Formula, Space group, Case, Functional, Remark, net spin magnetisation per cell [Bohr magnetons], Maximum site-projected spin moment [Bohr magnetons]
strontium bismuth aluminum oxide SrBi₂Al₂O₇, R32, "Ge_Al defect, 1/8 substitution", PBEsol+D3, doubtful, 0.500, 0.067
lutetium fluoride LuF₃, Pm3̄m, "Liᵢ× defect, calculated in a cell of 32 atoms", r²SCAN, -, 1, 0.021
WMoSe4, R3m, "neutral Se-on-Mo antisite, 24-atom cell", GGA-PBEsol, "doubtful: the moment doesn't fit the electron count, so bands are partly filled on this k-mesh", 0.625, 0.265
potassium lithium rhodium oxide K₂Li₂RhO₄, C2/m, "Na_Li defect, with 25% sodium", optB86b-vdW, -, 2, 0.579